Within Boltzmann equation in r2SCAN, Mg3GeO5 (P63mc) is found to have a mean phonon Γ/ω (r2SCAN, 300 K) of 13.9 %.